Simulation summary

1. calcium zinc tungsten oxide Ca$_2$ZnWO$_6$ (space group #12): r2SCAN shifted to the HSE06 gap onset of direct absorption at 1 per μm 4.66 eV, computed onset above band gap 0.12 eV, onset of direct absorption at 10 per μm 4.93 eV, direct absorption at 589 nm 0.00 per μm, efficiency of an ideal solar cell 0.5 μm thick by direct absorption 0.0 %
2. K2Co3F8 (space group C2/m): r2SCAN+U shifted to the HSE06 gap onset of direct absorption at 1 per μm 5.14 eV, computed onset above band gap 0.21 eV, onset of direct absorption at 10 per μm 7.69 eV, direct absorption at 589 nm 0.00 per μm, efficiency of an ideal solar cell 0.5 μm thick by direct absorption 0.0 %